Simulation summary

DFT (PBE) gives In2GaAlO6 in P-6m2, no. 187 (under uniaxial strain of -0.8% in the [0001] direction) an ε(0) of 11.8.